Calculations on Rb3KCu2F9 [P-3m1] with DFT (r2SCAN) yield a F 2p electron count per atom (filled states) of 5.7 and a VBM-referenced center of mass of the occupied F 2p partial DOS of -3.27 eV.

Calculations on V4W3Ru [Pmmm] with DFT (r2SCAN) yield a V 3d electron count per atom (filled states) of 3.9, a centroid of the occupied V 3d PDOS (E_F = 0) of -2.01 eV, a W 5d electron count per atom (filled states) of 5.1, a centroid of the occupied W 5d PDOS (E_F = 0) of -2.43 eV, a Ru 4d electron count per atom (filled states) of 7.3 and a centroid of the occupied Ru 4d PDOS (E_F = 0) of -3.20 eV.

Calculations on rhombohedral AgGaO2 [R3m] with DFT (r2SCAN) yield an O 2p electron count per atom (filled states) of 5.0 and a VBM-referenced center of mass of the occupied O 2p partial DOS of -2.86 eV.

With DFT (r2SCAN), we obtain for orthorhombic InMg2Sr [Cmcm] an In 5s electron count per atom (filled states) of 1.7, a centroid of the occupied In 5s PDOS (E_F = 0) of -5.45 eV, an In 5p electron count per atom (filled states) of 3.7 and a centroid of the occupied In 5p PDOS (E_F = 0) of -1.56 eV.

With DFT (r2SCAN), we obtain for orthorhombic Ge2HoIr [Immm] a Ho 5d electron count per atom (filled states) of 2.1, a centroid of the occupied Ho 5d PDOS (E_F = 0) of -2.99 eV, an Ir 5d electron count per atom (filled states) of 8.1, a centroid of the occupied Ir 5d PDOS (E_F = 0) of -3.22 eV, a Ge 4s electron count per atom (filled states) of 1.4 and a centroid of the occupied Ge 4s PDOS (E_F = 0) of -9.12 eV.

Calculations on tetragonal BaCaGe2Ru2 [P4mm] with DFT (r2SCAN) yield a Ge 4p electron count per atom (filled states) of 3.1 and a centroid of the occupied Ge 4p PDOS (E_F = 0) of -2.89 eV.

With r2SCAN+rVV10, we obtain for InSn2Bi [I-42d] a Sn 5p electron count per atom (filled states) of 2.5, a centroid of the occupied Sn 5p PDOS (E_F = 0) of -2.69 eV, a Bi 6s electron count per atom (filled states) of 1.7, a centroid of the occupied Bi 6s PDOS (E_F = 0) of -11.49 eV, a Bi 6p electron count per atom (filled states) of 3.2 and a centroid of the occupied Bi 6p PDOS (E_F = 0) of -3.01 eV.

Calculations on orthorhombic B2KO6Ta [Pmn21] with DFT (r2SCAN) yield a K 3p electron count per atom (filled states) of 6.0, a VBM-referenced center of mass of the occupied K 3p partial DOS of -11.61 eV, a Ta 5d electron count per atom (filled states) of 2.4, a VBM-referenced center of mass of the occupied Ta 5d partial DOS of -3.66 eV, a B 2p electron count per atom (filled states) of 1.0 and a VBM-referenced center of mass of the occupied B 2p partial DOS of -4.62 eV.